Computed values

We ran transition-state theory on HSE06-D3(BJ)//r²SCAN+rVV10 on the reaction O-[C3H9Si]* + MoOF4 → O-MoOF3* + [C3H9Si]F at a full inhibitor layer of (dimethylamino)trimethylsilane (bound by SiMe3(NMe2) + H* → SiC3H9* + C2H7N; 2.8 per nm²), less one molecule per cell, on amorphous SiO2 with 4.1 OH per nm² (1.45 nm² cell, gas at 10 Pa) (remark: not checked against measurements; one patch of a glass that a learned potential made; the slab has a lower form; with estimated vibrations) and found that its log10 of the net turnover frequency in s⁻¹ at 250 °C, neglecting competing reactions is -10.3, its log10 of the net turnover frequency in s⁻¹ at 400 °C, neglecting competing reactions is -8.0 and its log10 of the net turnover frequency in s⁻¹ at 550 °C, neglecting competing reactions is -6.5.